{"compound": "Cs₄RbInPb₈", "space_group": "R3̄m, #166", "method": "r2SCAN+rVV10", "calculated density [g/cm3]": 6.71, "energy above the lowest-energy combination of other phases [meV/atom]": 13, "cohesive energy [eV per atom]": 2.56}